Computed values

| Crystal | Space group | System | Method | Remark | Activation energy of diffusion at a fixed vacancy concentration [eV] |
|---|---|---|---|---|---|
| orthorhombic ZrSi2 (zirconium disilicide) | Cmcm | calcium diffusion via vacancies, on Si's site, paired with a vacancy of Si, axes c < a < b | optB86b-vdW on r²SCAN geometries | the same calculation in r2SCAN missed its lab check | 0.66 |
| TiB2 | P6/mmm | Os migration by the vacancy mechanism, on Ti's site, paired with a vacancy of Ti | PBEsol on r²SCAN geometries | the same calculation in r2SCAN missed its lab check; may not be converged with the cell's size | 5.25 |
| hexagonal TaSi2 (tantalum disilicide) | P6_222 | vanadium diffusion via vacancies, on Ta's site, paired with a vacancy of Ta | RPBE on r²SCAN geometries | the same calculation in r2SCAN missed its lab check; an upper bound | 5.25 |
| ScAl | Pm-3m | Ti migration by the vacancy mechanism, on Al's site, paired with a vacancy of Al | r²SCAN | this method missed its lab check; the whole cell distorts, so it may depend on the cell's size; an upper bound | 3.01 |
| orthorhombic TiSi2 (titanium disilicide) | Cmcm | palladium diffusion via vacancies, on Si's site, paired with a vacancy of Si, axes a < c < b | RPBE on r²SCAN geometries | the same calculation in r2SCAN missed its lab check | 1.26 |
| orthorhombic MoN (molybdenum mononitride) | Pnma | beryllium diffusion via vacancies, on Mo's site, paired with a vacancy of Mo, axes b < c < a | r²SCAN | this method missed its lab check; the perfect host can distort, which makes this less sure; a structure wasn't relaxed in its final electronic state | 1.90 |
| tetragonal Ti2CN | I4_1/amd | vacancy-mediated hafnium diffusion on the titanium sublattice, an ordered alloy | optB86b-vdW on r²SCAN geometries | the same calculation in r2SCAN missed its lab check | 4.53 |
| hexagonal Ti2AlN | P6_3/mmc | bismuth diffusion via vacancies, on Al's site, paired with a vacancy of Al | r²SCAN | this method missed its lab check | 0.29 |
| VN | P-6m2 | Rh migration by the vacancy mechanism, on N's site, paired with a vacancy of N | PBEsol on r²SCAN geometries | the same calculation in r2SCAN missed its lab check; may not be converged with the cell's size; an upper bound | 2.39 |
| cubic NbC (niobium carbide) | Fm-3m | tin diffusion via vacancies, on C's site, paired with a vacancy of C | RPBE on r²SCAN geometries | the same calculation in r2SCAN missed its lab check; the ideal crystal is unstable in this method | 2.63 |
| RhSi | Pnma | V migration by the vacancy mechanism, on Rh's site, paired with a vacancy of Rh, axes b < a < c | PBEsol on r²SCAN geometries | the same calculation in r2SCAN missed its lab check; an upper bound | 2.74 |
| NbSi2 | P6222 | Mg migration by the vacancy mechanism, on Si's site, paired with a vacancy of Si | r²SCAN | this method missed its lab check | 0.82 |